At the r2SCAN level, YbZn2As2 [P-3m1] shows a mean atomic volume of 20.4 A^3/atom.

According to r2SCAN, CaCo<sub>2</sub>RhB<sub>2</sub> [Cmmm] has a mean atomic volume of 11.4 A^3/atom.

According to r2SCAN+U, CsW<sub>2</sub>O<sub>6</sub> [Imma] has a mean atomic volume of 15.4 A^3/atom.

At the r2SCAN+rVV10 level, BaCu<sub>2</sub>TiS<sub>4</sub> [P2] shows a mean atomic volume of 23.4 A^3/atom.

At the r2SCAN+U level, Mn<sub>2</sub>FeAsO<sub>8</sub> [Cmmm] shows a mean atomic volume of 9.5 A^3/atom.

At the r2SCAN level, ordered NiSb<sub>1.5</sub>As<sub>1.5</sub> [R-3] shows a mean atomic volume of 21.1 A^3/atom.

According to r2SCAN+U, Sr<sub>4</sub>Mn<sub>3</sub>O<sub>9</sub> [Cm] has a mean atomic volume of 13.2 A^3/atom.

At the r2SCAN level, Mn<sub>2</sub>Fe<sub>2</sub>PdZn [P4/nmm] shows a mean atomic volume of 13.6 A^3/atom.